When Hf7O30W6 in P3 is calculated with DFT (PBEsol) (remark: without LO-TO splitting), the highest phonon wavenumber at q = 0 (without LO–TO splitting) is 979 cm-1.
We ran hybrid DFT (HSE06) on CaIrFeP2 in I-4m2 and found that its computed bandgap energy is 0.00 eV.
We ran DFT (r2SCAN) on CaB2S4 in Cccm and found that its G_VRH is 34.94 GPa, its VRH Young's modulus is 86.22 GPa, its Hill-averaged Poisson ratio is 0.234, its longitudinal sound velocity vl (polycrystalline) is 6.342 km s⁻¹ and its polycrystalline transverse sound velocity is 3.737 km s⁻¹.
When HgSSeZn in P3m1 (-4.5% biaxial strain in the (10-10) plane) is calculated with LDA (VWN) (remark: doubtful: the gap is so narrow that the bands may be crossed or inverted), the computed bandgap energy is 0.05 eV.
When Mg2ZrTiNi4Bi4 in I-4 is calculated with hybrid DFT (HSE06), the computed bandgap energy is 0.39 eV.
We ran r2SCAN+rVV10 on Pd2RuSc4Zn in R-3m and found that its V/N is 17.4 Å³ per atom.
When Al5CoNbTi3 in P4mm (-2% uniaxial strain along [001]) is calculated with r2SCAN-L, the DOS near EF (about ±0.2 eV) is 0.750 states/eV per atom.
We ran MACE-MPA-0 (machine-learned potential) on Co3CuPt2 in C2/m and found that its wavenumber of the lowest-lying optical phonon at the Brillouin zone centre (negative if imaginary) is 83.81 cm-1.
We ran DFT (r2SCAN) on Ga2NiRh3 in P-3m1 and found that its net spin moment is 0.30 μ_B/atom.
We ran r2SCAN+D3(BJ) on C15H10O2 in P-1 (at 2 GPa) and found that its wavenumber of the lowest-lying optical phonon at the Brillouin zone centre (negative if imaginary) is 43.01 cm-1.
We ran PET-MAD-S 1.6 (machine-learned potential) on Sc4RhAu2Ga in R-3m (at 3 GPa) and found that its V/N is 18.1 Å³ per atom.
We ran mBEEF on C2GaTa4Zn in P-6m2 (remark: doubtful: it includes the strain energy of another functional's geometry) and found that its enthalpy of formation is -0.45 eV/atom.
We ran DFT (PBEsol) on AlGaNSb in Pmc2_1 and found that its enthalpy of formation is -0.27 eV/atom.
We ran DFT (PBEsol) on Na2LiWO3Br3 in R3 (remark: doubtful) and found that its orientationally averaged effective hole mass (harmonic average) is 0.894 m0.
We ran DFT (PBEsol) on CdS2Se3Zn4 in Imm2 and found that its polycrystalline transverse sound velocity is 2.301 km s⁻¹ and its elastic-constant Debye temperature TD is 273.4 K.
When Ba3Ge2O6Sr in P-3m1 (+1% biaxial strain in the (10-10) plane) is calculated with PET-OMat-S (machine-learned potential), the strain energy is 0.468 meV atom⁻¹ and the mean in-plane stress σ∥ (positive = tensile) is 0.707 GPa.